{"formula": "Ba2Sc2O5", "sg": "Ima2", "xc": "DFT-r2SCAN", "total magnetic moment per atom [μ_B/atom]": 0.0}
{"formula": "BaLaRhTiO6", "sg": "P2_1/m", "xc": "an optimally tuned hybrid with spin-orbit coupling", "calculated band gap E_g [eV]": 2.6}
{"formula": "RuB2", "sg": "C2/m", "xc": "DFT-r2SCAN", "ΔE_f [eV/atom]": -0.3}
{"formula": "Mo10Ru15Ir14Zn21", "sg": "C2/m", "xc": "DFT-r2SCAN", "ρ [g/cm³]": 12.89, "energy above the convex hull of competing phases [meV atom⁻¹]": 71, "E_coh [eV/atom]": 4.87, "Fermi-level density of states [per eV per atom]": 0.54}
{"formula": "Ni8Zn6Te", "sg": "P4/mmm", "xc": "DFT-r2SCAN", "volume per atom [Å3/atom]": 12}
{"formula": "Na3AgY4CdF18", "sg": "P3", "xc": "DFT-r2SCAN", "calculated band gap E_g [eV]": 4.2}
{"formula": "ThCu2In", "sg": "Fm-3m", "case": "face: (1 0 0)", "xc": "DFT-r2SCAN", "weighted surface energy γ̄ (Wulff shape) [J m-2]": 1.30, "Wulff shape flatness": 1, "elongation of the equilibrium crystal habit": 1, "Wulff crystal sphericity": 0.98, "energy of formation for a particle 5 nanometres in size [eV/atom]": -0.074, "area fraction of {100} facets in the Wulff shape [%]": 1}
{"formula": "TlCl3", "sg": "R-3c", "xc": "DFT-HSE06", "calculated band gap E_g [eV]": 2.0}
{"formula": "CuCo5Se8", "sg": "F-43m", "xc": "DFT-r2SCAN", "bulk modulus [GPa]": 96}
{"formula": "Sr6Ni2MnMo3O18", "sg": "P-1", "xc": "DFT-r2SCAN", "total magnetic moment per atom [μ_B/atom]": 0.0}
{"formula": "K2NiF4-type Ca2SiO4", "sg": "I4/mmm", "xc": "PBE0", "ΔE_f [eV/atom]": -3.0, "expt.": "Ca2SiO4 (monoclinic, P21/c): formation enthalpy -2255.2 kJ/mol (298 K)"}
{"formula": "BiAlO3", "sg": "I4/m", "xc": "r²SCAN+rVV10", "volume per atom [Å3/atom]": 12}
{"formula": "Sr16Co7PtMo8O48", "sg": "P-1", "xc": "r²SCAN+U", "ΔE_f [eV/atom]": -2.5}
{"formula": "HfV4O12", "sg": "R-3", "xc": "DFT-r2SCAN", "volume per atom [Å3/atom]": 16}
{"formula": "SrBi2Se4", "sg": "Pnma", "xc": "r²SCAN+rVV10", "calculated E_g (direct) [eV]": 1.53}
{"formula": "Zr3Fe5Al", "sg": "P6_3/mmc", "xc": "DFT-r2SCAN", "volume per atom [Å3/atom]": 15}
{"formula": "LiAlSi2N4", "sg": "Pmn2_1", "xc": "DFT-r2SCAN", "volume per atom [Å3/atom]": 10}
{"formula": "(011) TiBeSi surface", "sg": "Pnma", "xc": "DFT-r2SCAN", "E_vac − E_F [eV]": 4.7}
{"formula": "Ag15Ta14O42", "sg": "P-1", "case": "(010) surface", "xc": "DFT-r2SCAN", "surface energy σ [J m-2]": 0.8}
{"formula": "TiGa2Ge", "sg": "I4/mmm", "xc": "DFT-r2SCAN", "weighted surface energy γ̄ (Wulff shape) [J m-2]": 0.55, "dominant facet family's share of the equilibrium crystal shape (ECS) area [%]": 92, "Wulff shape flatness": 1, "elongation of the equilibrium crystal habit": 1, "Wulff crystal sphericity": 0.87, "energy of formation for a particle 5 nanometres in size [eV/atom]": -0.206}
{"formula": "NaIn2AlF6", "sg": "Fm-3m", "xc": "DFT-r2SCAN", "total magnetic moment per atom [μ_B/atom]": 0.0}
{"formula": "WNiSi", "sg": "Pnma", "xc": "DFT-r2SCAN", "ΔE_f [eV/atom]": -0.4}
{"formula": "CaY7Si8Te24", "sg": "P312", "xc": "r²SCAN+rVV10", "ΔE_f [eV/atom]": -0.9}
{"formula": "Zr9O2N4", "sg": "P-3c1", "xc": "DFT-r2SCAN", "bulk modulus [GPa]": 199}